First-principles data

r2SCAN run on Ag2IrO4 (silver iridium oxide) [C2/m, No. 12] finished: ρλ along the worst axis = 50.9 ×10⁻¹⁶ Ω m², spin polarization P of the electric current = 14 %
r2SCAN run on Sr2MgAg4Al3 intermetallic [P-4m2, No. 115] finished: ρλ along the worst axis = 17.9 ×10⁻¹⁶ Ω m²
r2SCAN run on Ta3Nb2Al intermetallic [Cmmm, No. 65] finished: ρλ along the worst axis = 14.7 ×10⁻¹⁶ Ω m²
r2SCAN run on SrZn2In3 intermetallic [C2/m, No. 12] finished: ρλ along the worst axis = 54.0 ×10⁻¹⁶ Ω m²
r2SCAN run on Ag3Zn2Al intermetallic [P4/mmm, No. 123] finished: ρλ along the worst axis = 12.3 ×10⁻¹⁶ Ω m²
r2SCAN run on Ti5Ru3 intermetallic [P4/mmm, No. 123] finished: ρλ along the worst axis = 47.1 ×10⁻¹⁶ Ω m²
r2SCAN run on Ba2Pd6CuSb (barium palladium copper antimonide) [C2/m, No. 12] finished: ρλ along the worst axis = 45.9 ×10⁻¹⁶ Ω m²
r2SCAN run on Ca5RhAg4 intermetallic [P4/mmm, No. 123] finished: ρλ along the worst axis = 15.2 ×10⁻¹⁶ Ω m²
r2SCAN run on Li6MgPb2 intermetallic [P-3m1, No. 164] finished: ρλ along the worst axis = 45.2 ×10⁻¹⁶ Ω m²
r2SCAN run on Ho5Ir4Si10 [P4/mbm] finished: ρλ along the worst axis = 47.1 ×10⁻¹⁶ Ω m²
r2SCAN run on TaMnPd14 [P4/mmm] finished: ρλ along the worst axis = 14.1 ×10⁻¹⁶ Ω m², spin polarization P of the electric current = 6 %
r2SCAN run on Ta3Sn [P4/mmm] finished: ρλ along the worst axis = 13.5 ×10⁻¹⁶ Ω m²
r2SCAN run on CaNiAl6 [P4/mmm] finished: ρλ along the worst axis = 17.4 ×10⁻¹⁶ Ω m²
r2SCAN run on Y6Mg5Au [Cmmm] finished: ρλ along the worst axis = 30.1 ×10⁻¹⁶ Ω m²
r2SCAN run on Zr2Cr3Fe intermetallic [Amm2, No. 38] finished: ρλ along the worst axis = 31.7 ×10⁻¹⁶ Ω m², spin polarization P of the electric current = 12 %
r2SCAN run on Sr8ZnGa2 intermetallic [C2/m, No. 12] finished: ρλ along the worst axis = 98.3 ×10⁻¹⁶ Ω m², spin polarization P of the electric current = 42 %
r2SCAN run on Mn2Si (manganese silicide) [Pnma, No. 62] finished: ρλ along the worst axis = 26.9 ×10⁻¹⁶ Ω m², spin polarization P of the electric current = 1 %
r2SCAN run on Cu2AuAl2 intermetallic [C2/m, No. 12] finished: ρλ along the worst axis = 17.6 ×10⁻¹⁶ Ω m²
r2SCAN run on ScZrAu2Ga2 intermetallic [P-6m2, No. 187] finished: ρλ along the worst axis = 22.9 ×10⁻¹⁶ Ω m²
r2SCAN run on Li2AgUSe4 (lithium silver uranium selenide) [P2/m, No. 10] finished: ρλ along the worst axis = 92.5 ×10⁻¹⁶ Ω m²
r2SCAN run on Mg5Au2In4 intermetallic [Pbam, No. 55] finished: ρλ along the worst axis = 16.4 ×10⁻¹⁶ Ω m²
r2SCAN run on La2NiCu3 intermetallic [Pmm2, No. 25] finished: ρλ along the worst axis = 15.2 ×10⁻¹⁶ Ω m²
r²SCAN+rVV10 run on Sr4AuN2 (strontium gold nitride) [Cmcm, No. 63] finished: ρλ along the worst axis = 145 ×10⁻¹⁶ Ω m²
r2SCAN run on Y2Zr2GaSb [I4mm] finished: ρλ along the worst axis = 30.1 ×10⁻¹⁶ Ω m², spin polarization P of the electric current = 35 %
r2SCAN run on SrNiPdZn intermetallic [R3m, No. 160] finished: ρλ along the worst axis = 26.7 ×10⁻¹⁶ Ω m²
r2SCAN run on CeCo2Ge2 [I4/mmm] finished: ρλ along the worst axis = 16.0 ×10⁻¹⁶ Ω m², spin polarization P of the electric current = 75 %
r²SCAN+rVV10 run on Y5Si2Sb2 [Cmce, No. 64] finished: ρλ along the worst axis = 46.5 ×10⁻¹⁶ Ω m²
r2SCAN run on Cr2CoPd9 intermetallic [P4/mmm, No. 123] finished: ρλ along the worst axis = 17.7 ×10⁻¹⁶ Ω m²
r2SCAN run on La4AgGa2 intermetallic [R-3m, No. 166] finished: ρλ along the worst axis = 28.4 ×10⁻¹⁶ Ω m², spin polarization P of the electric current = 31 %
r2SCAN run on ScPd2In2 [R-3m] finished: ρλ along the worst axis = 22.9 ×10⁻¹⁶ Ω m²
r2SCAN run on Au2GeBi [Pmmn, No. 59] finished: ρλ along the worst axis = 14.8 ×10⁻¹⁶ Ω m²
r2SCAN run on IrPt intermetallic [P4/nmm, No. 129] finished: ρλ along the worst axis = 7.67 ×10⁻¹⁶ Ω m²